DFT results

Formula  Space group  System  Method  Remark  Result
the gas-phase reaction GaF3 + NH3 → GaF2(NH2) + HF  -  -  CCSD(T)//PBE0-D3(BJ)  not checked against measurements  enthalpy of reaction at 298 K 13.8 kJ mol⁻¹
gas-phase reaction AsH2(SMe) → AsH + MeSH  -  -  CCSD(T)//PBE0-D3(BJ)  not checked against measurements; the products need a change of spin  one-step enthalpy of the transition state relative to the reactants at 298 K 179.4 kJ mol⁻¹
cubic BAs  -  H(i)–H(i) pair, charge 0, atom: As with 1 H at 1.50 Å and 3 B at 2.04 Å, 1.5 Å from the defect  r2SCAN ΔSCF  such values missed their lab check  ΔEB(As 3d) relative to the perfect crystal 0.03 eV; initial-state term of ΔEB(As 3d) (defective minus perfect crystal) 0.03 eV; final-state term of the As 3d CLS (referenced to the defect-free bulk) 0.00 eV
MgNi2Sn  Fm-3m  -  RPBE + Boltzmann transport  the same calculation in r2SCAN missed its lab check  phonon contribution to the electrical resistivity at 295 K 9.72 μΩ cm; phonon contribution to the electrical resistivity at 373 K 12.4 μΩ cm; phonon contribution to the electrical resistivity at 673 K 22.5 μΩ cm
a-In–Ga–Zn–O with cation ratio In:Ga:Zn = 1:3:2  -  O atom (bonded to 2 Ga and 1 Zn; 3.25 Å from the defect) at an O vacancy (charge 0; the missing O was bonded to 3 Ga; nearest metals Ga at 1.4 Å, Ga at 1.7 Å, Ga at 2.1 Å, Ga at 3.5 Å and Ga at 3.5 Å)  LAK on r2SCAN geometries  such values missed their lab check; a learned potential made the glass  NQCC C_Q for ¹⁷O 5.76 MHz
ligand-exchange equilibrium [Sb(HO2)(OH)5]⁻ + H2O2 ⇌ [Sb(HO2)2(OH)4]⁻ + H2O in water  -  ligand, in any protonation state: peroxide  PBE0-D3(BJ)/SMD//B3LYP-D4 with 12 explicit outer waters  not checked against measurements, and ωB97M-V/SMD's mean absolute error on binding constants is 1.8 log units  log10 equilibrium constant (25 °C) 1.1
bare W(110) surface  -  ordered monolayer of the phosphonic acid C6H6F9O3P (R-PO(OH)2 → RPO3H* + ½ H2, R = 1H,1H,2H,2H-perfluorohexyl), coverage 2.36 molecules nm⁻², 1 per surface cell  rev-vdW-DF2  not checked against measurements  average reaction energy per adsorbate (uncoated surface and gas as reference, negative = favourable) -2.81 eV; SAM formation energy per area vs the unfunctionalized surface and gas-phase precursor (favorable when negative) -6.6 eV/nm²; bare-substrate work function 5.06 eV
GaAs  -  B(i) diffusion, path: the lowest for long-range travel, charge +1  DFT-r2SCAN  a rival form or path lies close; this method missed its lab check  migration barrier at a hydrostatic volumetric strain of -1.5% 0.763 eV; migration barrier at a hydrostatic volumetric strain of +1.5% 0.740 eV; migration energy at -2% biaxial strain in the (001) plane for the most favorable orientation 0.918 eV; migration energy at +2% biaxial strain in the (001) plane for the most favorable orientation 0.797 eV; migration energy at -1% strain under uniaxial stress along [110], most favorable orientation 0.812 eV; migration energy at +1% strain under uniaxial stress along [110], most favorable orientation 0.723 eV
B-doped Σ17(530)[001] symmetric tilt grain boundary in bcc Mo  -  interstitial impurity, 1.15 impurity atoms per nm²  PBEsol + Landauer transport  the same calculation in r2SCAN missed its lab check on pure metals' clean boundaries; may not be converged  impurity-induced excess boundary resistance (resistance × area) -0.040 fΩ m²; specific resistance 0.771 fΩ m²; 1 − T̄ (T̄ = mean electron transmission probability) 48.8 %; ballistic Landauer conductance per unit area 0.6331 ×10¹⁵ S/m²
bare TiN(100)  -  MoOF4 adsorbed on a full inhibitor layer of aniline (bound by aniline → C6H6N* + ½ H2; 4.5 per nm²), 1.78 nm² cell  transition-state theory on rev-vdW-DF2//r2SCAN+rVV10  not checked against measurements; the adsorbed precursor is ionized, so this holds only at about one per cell; with estimated vibrations  Arrhenius activation energy Ea,des for desorption of the intact molecule, T = 400 °C 0.57 eV; log10 of the rate coefficient for molecular desorption in s⁻¹ at 250 °C 10.4; log10 of the rate coefficient for molecular desorption in s⁻¹ at 400 °C 11.6; log10 of the rate coefficient for molecular desorption in s⁻¹ at 550 °C 12.4
methyl-functionalized amorphous SiO2 (model of SiOCH) with 2.8 Si-CH3/nm² and 1.4 OH/nm²  -  reaction OH* + FC6H4NH2 → C6H5FN* + H2O, lateral cell area: 1.45 nm²  rev-vdW-DF2//r2SCAN+rVV10  r2SCAN+rVV10 missed its lab check on barriers; one patch of a glass that a learned potential made; the slab may have a lower form  activation energy from the adsorbed state 1.81 eV; apparent barrier (transition state vs. separated reactants) 0.90 eV
otherwise clean 2×1 surface of fully strained Si0.5Ge0.5(001) on Si, in-plane strain −2.0%  -  reaction H* + H* → H2(g) (recombinative desorption) at neighbouring atoms of two dimers in one row (Ge-H and Ge-H), 2.36 nm² slab cell  transition-state theory on HSE06-D3(BJ)//r2SCAN+rVV10  r2SCAN+rVV10 missed its lab check on barriers; a state with two lone dangling bonds may have a lower, spin-polarized form; one random arrangement of the alloy  common logarithm of the reaction rate constant over the barrier (s⁻¹) at T = 400 °C 2.8; common logarithm of the reaction rate constant over the barrier (s⁻¹) at T = 600 °C 5.2; common logarithm of the reaction rate constant over the barrier (s⁻¹) at T = 800 °C 6.7; common logarithm of the reaction rate constant over the barrier (s⁻¹) at T = 1000 °C 7.7
gaseous GeH(OH)  -  name: hydrido(hydroxo)germanium  ωB97M-V//ωB97X-D3(BJ)  -  Ge(4p) character of the hole left by vertical ionisation 42 %; Ge(4s) character of the hole left by vertical ionisation 21 %; H(1s) character of the hole left by vertical ionisation 19 %; O(2p) character of the hole left by vertical ionisation 14 %; √⟨r²⟩ of the orbital emptied upon vertical ionization 1.7 Å
free pair of neutral palladium and cesium atoms  -  screened-to-unscreened ratio of the internuclear potential, for the lowest state found  scalar-relativistic r2SCAN  not checked against measurements  screening function at an interatomic distance of 1.4 Å 0.00168; screening function at an interatomic distance of 1.5 Å 0.00112; screening function at an interatomic distance of 1.6 Å 0.000727; screening function at an interatomic distance of 1.8 Å 0.000251; screening function at an interatomic distance of 2 Å 2.16e-05; screening function at an interatomic distance of 2.2 Å -8.05e-05
a-In–Ga–Zn–O with cation ratio In:Ga:Zn = 5:1:3  -  In atom (bonded to 6 O; 2.69 Å from the defect) (the lower in coupling of 2 such) at interstitial H (charge +1; as a hydroxyl; nearest metals Zn at 2.2 Å, Ga at 2.5 Å, In at 2.7 Å, In at 2.7 Å and In at 2.7 Å)  DFT-r2SCAN  such values missed their lab check, which had only other elements; a learned potential made the glass; the structure isn't a minimum in HSE06; the sign means little, as η is near 1  ¹¹⁵In quadrupolar coupling constant C_Q 95 MHz; EFG asymmetry parameter η 1
TiP-type HfAs  -  r2SCAN-relaxed structure  DFT-r2SCAN  -  mean Fermi velocity vF 5.29 ×10⁵ m/s